Simulation summary

amorphous InGaZnO4 (cooled at 270 K/ps), O atom (bonded to 4 In; to 3 In without the defect; 3.35 Å from the defect) at an O vacancy (charge 0; the missing O was bonded to 1 In, 1 Ga and 2 Zn; nearest metals Ga at 1.5 Å, In at 1.9 Å, Zn at 2.2 Å, Zn at 2.5 Å and In at 3.5 Å) by LAK on r2SCAN geometries (remark: such values missed their lab check; a learned potential made the glass) => ¹⁷O QCC (C_Q) 2.84 MHz
Mo(NtBu)2(NMe2)2 adsorbed on amorphous SiO2 with 2.1 OSiMe3 and 2.1 OH per nm², molecular adsorbate, areal density 0.69 nm⁻² by r2SCAN+rVV10 (remark: one small patch, and a learned potential made the glass; the surface is metastable, as it has a lower form) => surface deformation energy 0.16 eV, adsorbate strain energy (distortion/interaction analysis) 0.05 eV, ΔE_int of the deformed adsorbate and slab -1.18 eV, nonlocal correlation contribution to the adsorption energy (dispersion) -0.95 eV